Simulation summary

crystal, space group, system, method, remark, result
the gas-phase reaction BiMe2(NEtMe) → BiMe2 + NEtMe, -, -, PBE0-D3(BJ), not checked against measurements, bond dissociation enthalpy at 298 K 167.5 kJ/mol; reaction entropy at 298 K and 1 bar 196 J/(mol K)
clean W(110) compared with amorphous SiO2 with an OH density of 4.1 nm⁻², -, "initial uptake of MoOCl4 after the inhibitor butanal (100 Pa; a full layer wherever it stays), precursor at 10 Pa", transition-state theory on r²SCAN+rVV10 (no better than guessing on published processes), "this method missed its lab check on sticking probabilities; first steps on ideal surfaces, not a film's selectivity; one patch of a glass that a learned potential made; the slab has a lower form; this approach missed its lab check on selectivity; uptake on W(110) is rough", log10 of the uptake rate on W(110) over that on SiO2 (250 °C) 0.8
reaction MoO2Cl2* + Si* → MoO2Cl* + SiCl* on Mo/Si-terminated tetragonal MoSi2(110), -, -, harmonic transition-state theory on r²SCAN+rVV10//rev-vdW-DF2, the same calculation in rev-vdW-DF2 missed its lab check on barriers, "log10 of the forward rate constant in s⁻¹ (200 °C, per site at unit coverages) 2.2; log10 of the forward rate constant in s⁻¹ (300 °C, per site at unit coverages) 4.2; log10 of the forward rate constant in s⁻¹ (400 °C, per site at unit coverages) 5.6; log10 of the backward rate constant in s⁻¹ (300 °C, per site at unit coverages) 7.1"
the reaction Ru(dmpd)2* → Ru(CH3C(CH)CHC(CH2)CH3)(dmpd)* + H* on Ru(0001), -, "dmpd: 2,4-dimethylpentadienyl", harmonic transition-state theory on optB88-vdW//rev-vdW-DF2, "the same calculation in rev-vdW-DF2 missed its lab check on barriers; the barrier may be too low, as DFT didn't follow the whole path; no saddle, as the path falls straight to the products", "log10 of the forward rate constant in s⁻¹ (200 °C) 13.0; log10 of the forward rate constant in s⁻¹ (300 °C) 13.0; log10 of the forward rate constant in s⁻¹ (400 °C) 13.0; log10 of the backward rate constant in s⁻¹ (300 °C, per site at unit coverages) -15.1; log10 of the reaction probability per collision from the gas (300 °C) 0.0"
titanium phosphide, P63/mmc, r2SCAN structure, GGA-PBEsol, -, "product ρλ of resistivity and mean free path (constant mean free path, along a) 20.3 ×10⁻¹⁶ Ω m²; product ρλ of resistivity and mean free path (constant mean free path, along c) 30.1 ×10⁻¹⁶ Ω m²; product ρλ of resistivity and mean free path (constant mean free path, from the conductivity's mean over directions) 22.8 ×10⁻¹⁶ Ω m²"
"NH2/NH-terminated amorphous Si3N4 (4.3 NH2/nm², 4.3 NH/nm²)", -, "reaction iPrOH → OiPr* + H* (by O-H scission, opening one of the surface's Si-N bonds; iPrOH = isopropanol), 1.16 nm² cell, gas at 10 Pa", transition-state theory on ωB97M-V//r²SCAN+rVV10, "r2SCAN+rVV10 missed its lab check on sticking probabilities; its edge-sharing tetrahedra may be unusually reactive; one patch of a glass that a learned potential made; the product can fall back, so it assumes a further step that takes 1 s; the slab has a lower form", "log10 of the net rate per site in s⁻¹, ignoring competing reactions (150 °C) -7.2; log10 of the net rate per site in s⁻¹, ignoring competing reactions (250 °C) -6.0; log10 of the net rate per site in s⁻¹, ignoring competing reactions (350 °C) -5.3; log10 of the net rate per site in s⁻¹, ignoring competing reactions (450 °C) -5.8"
amorphous In-Ga-Zn oxide (In:Ga:Zn = 2:3:1), -, "O atom (bonded to 1 In, 1 Ga and 2 Zn; to 1 In, 1 Ga and 1 Zn without the defect; 2.85 Å from the defect) at an O vacancy (charge +2; the missing O was bonded to 2 Ga and 1 Zn; nearest metals Zn at 1.6 Å, Ga at 2.4 Å, Ga at 2.7 Å, Zn at 3.5 Å and Ga at 3.5 Å)", r²SCAN, "not checked against measurements; a learned potential made the glass; without the cell's charged background, about 0.2 eV higher per unit of positive charge; with the core hole its sign may differ", initial-state O 1s binding-energy shift (relative to its element's mean in the defect-free film) 0.01 eV; initial-state O 1s binding-energy shift (relative to the same atom without the defect) 0.41 eV
interstitial O in amorphous InGaZnO4 (cooled at 270 K/ps), -, "at a site where it rests at charge 0 as a peroxide ion, with O bonded to Ga at 1.98 Å, Ga at 2.12 Å, and O bonded to In at 2.09 Å, In at 2.22 Å", HSE, "a learned potential made the glass; not checked against measurements, and a related check on crystals missed; a single hole may be bound too weakly; one site in one model; a lower form of another sort isn't counted", effective correlation energy U -1.08 eV
AuTe2I, Pmma, "r2SCAN structure, axes b < c < a", GGA-PBEsol, "without dispersion, so weakly bound layers or chains may lie too far apart; its Fermi surface is small, so slight doping could change this greatly", "product ρλ of resistivity and mean free path (constant mean free path, along a) 345 ×10⁻¹⁶ Ω m²; product ρλ of resistivity and mean free path (constant mean free path, along b) 107 ×10⁻¹⁶ Ω m²; product ρλ of resistivity and mean free path (constant mean free path, along c) 189 ×10⁻¹⁶ Ω m²; product ρλ of resistivity and mean free path (constant mean free path, from the conductivity's mean over directions) 171 ×10⁻¹⁶ Ω m²"
zinc selenide, -, cobalt at an interstitial site, r²SCAN, a lower state may be missing, "unpaired electrons (charge +2) 3; unpaired electrons (charge +1) 2; local moment on the Co atom (charge +2, in its PAW sphere) 2.34 μB; local moment on the Co atom (charge +1, in its PAW sphere) 1.88 μB"
clean C54-TiSi2(001), -, "MoO2Cl2 adsorbed on a full inhibitor layer of (dimethylamino)trimethylsilane (bound by SiMe3(NMe2) → SiC3H9* + C2H6N*; 1.3 per nm²), 1.57 nm² cell, gas at 10 Pa", transition-state theory on optB88-vdW//r²SCAN+rVV10, not checked against measurements; the slab has a lower form; with estimated vibrations, "log10 of the equilibrium fractional coverage by the intact molecule, ignoring reactions (400 °C) 0.0"
"In-Ga-Zn oxide (amorphous, 5:1:6 metal atomic ratio)", -, "Zn atom (neighbours O at 1.97, 2.02, 2.02 and 2.05 Å; H at 1.78 Å; nearest metal Zn at 2.76 Å; 1.78 Å from the defect) at interstitial H (charge 0; as H on metal; nearest metals Zn at 1.8 Å, Zn at 1.9 Å, In at 2.1 Å, Zn at 2.1 Å and In at 3.2 Å)", r²SCAN, a learned potential made the glass; the structure isn't a minimum in HSE06; this form is never the stable one in HSE06, net s spin on the atom (in its PAW sphere) -0.006 electrons; net p spin on the atom (in its PAW sphere) -0.003 electrons; net d spin on the atom (in its PAW sphere) 0.056 electrons
Ni(tmeda)Cl2 adsorbed on Ni/Si-terminated NiSi(111) precovered with 2.6 H per nm², -, "1.54 nm² cell, tmeda: tetramethylethylenediamine", optB88-vdW//rev-vdW-DF2, the same calculation in rev-vdW-DF2 missed its lab check on clean surfaces; an adsorbed state may be short-lived; it may split as it lands; it binds differently on the clean surface, change in adsorption energy from the clean surface (positive if weaker) 0.38 eV
gas-phase dissociative ionization e⁻ + RhMeF → RhF + CH3⁺ + 2 e⁻, -, -, CCSD(T)//ωB97X-D3(BJ), not checked against measurements, thermochemical threshold energy at 0 K 12.06 eV
adsorbate-free Mo (110) facet, -, "surface Mo atom (bonded to 10 Mo, and to N of the adsorbate; 0.1 Å above the adsorbate-free surface's top heavy atom; one of 2 alike) beside the adsorbed product of the step SiMe3(NMe2) → SiMe3* + NMe2*, coverage 0.89 per nm²", r²SCAN+rVV10, the product may have lower forms, shortest bond length Mo-Mo 2.65 Å; longest bond length Mo-Mo 3.22 Å; bond length Mo-N (to the adsorbate) 2.21 Å
the reaction cyclo[CCHCH(O)CHCHCH]* → CHCHCHCCHCHO* on Ir(111), -, -, rev-vdW-DF2, not checked against measurements, reaction energy (each species adsorbed separately) -0.49 eV